Computed values

PET-OMAD-S (machine-learned potential) gives Ga₅Te₃S₂ [I4/mmm] a wavenumber of the lowest-lying optical phonon at the Brillouin zone centre (negative if imaginary) of -73.28 cm⁻¹.